Q: What does r²SCAN ΔSCF give for a substitutional Zn impurity at the Cu site complexed with a H interstitial in cuprite (Cu2O) (charge 0, atom: Cu with 2 O at 1.88 to 1.90 Å and 1 H at 1.94 Å, 1.9 Å from the defect) (remark: such values missed their lab check, which had only other elements)?
A: The core-level Cu 2p binding-energy shift (relative to the perfect crystal) is -0.38 eV, the initial-state part of the Cu 2p shift (relative to the perfect crystal) is -0.36 eV and the final-state (screening) part of the Cu 2p shift (relative to the perfect crystal) is -0.02 eV.